Computed values

DFT-r2SCAN predicts that a (110)-oriented intermetallic NbIr$_{8}$ surface (I4/mmm, #139) (11.6 Å slab) has a density of states within about 0.2 eV of the Fermi level of 1.067 states/eV per atom.